First-principles data

According to HSE06 on r2SCAN+rVV10 geometries, HfO2:Sr (Pca2₁, 3.12% cation-site substitution, 1.56% of O sites vacant for charge balance) (film orientation (111), biaxial strain +3%, one Hf31SrO63 SQS, switching path: uniform, via Pbcm, oxygen through the cation planes) (remark: not checked against measurements) has a switching barrier E_b of 196.3 meV per formula unit.